r2SCAN+SOC predicts that Pb5In7 in No. 25 (+1.5% biaxial strain in the (001) plane) (remark: doubtful) has an E(ε) − E(0) of 1.689 meV atom⁻¹.

GGA-PBEsol gives Zr2LaKO6 in No. 38 a calculated minimum direct energy gap of 3.456 eV.

GGA-PBEsol gives Ca6As3P in No. 8 (on the lattice of Sr6As3P) an average distance from each atom to its closest neighbor of 2.983 Å and a mean first-shell distance ⟨R⟩ for the Ca site of 3.455 Å.

r2SCAN+rVV10 predicts that Pd3NiZr4P4 in No. 42 has a formation energy per atom of -0.64 eV/atom.

BEEF-vdW gives LaAu in Pm-3m a near-Fermi-level density of states (DOS, window half-width ≈ 0.2 eV) of 1.012 states/eV per atom, a mean magnitude of the group velocity on the Fermi surface of 5.029 10⁵ m/s and an energy difference ΔE with respect to the Pnma phase of 25.62 meV atom⁻¹.

DFT-LDA gives Ni4PdPtRu2 in No. 25 (remark: doubtful: it includes the strain energy of another functional's geometry) a formation energy per atom of 0.19 eV/atom.

HSE gives Rh3Nb in No. 194 a C33 of 551.8 GPa, a C44 of 129.4 GPa, a Poisson's ratio from the Hill-averaged bulk and shear moduli of 0.279, an aggregate compressional wave velocity VP of 6.439 km s⁻¹, a vt (polycrystal) of 3.565 km s⁻¹ and a Debye temperature from elastic constants of 488.2 K.

GGA-PBEsol predicts that AuFe2Ta3 in No. 123 has a formation energy per atom of -0.12 eV/atom.

MACE-MPA-0 (machine-learned potential) gives PbGe9 in No. 119 (+1% biaxial strain in the (100) plane, other dimensions held) an E(ε) − E(0) of 2.170 meV atom⁻¹ and a mean in-plane stress (negative in compression) of 1.351 GPa.

rMS-RPBEl predicts that GaFeMn6O2 in No. 225 has a near-Fermi-level density of states (DOS, window half-width ≈ 0.2 eV) of 0.409 states/eV per atom, a near-EF spin polarization of -41.10 % and a highest spin magnetic moment among all atomic sites of 3.043 μB.

LC-ωPBE gives SO3 in No. 114 (at 2 GPa) a calculated electronic band gap of 13.55 eV.

HSE06+BSE gives C2H8ClN5O in No. 2 (at 6 GPa) an Eb (lowest direct exciton) of 1.302 eV, an excitation energy of the lowest-lying bright excitonic state of 4.382 eV and a n(589 nm) with excitonic effects of 1.871.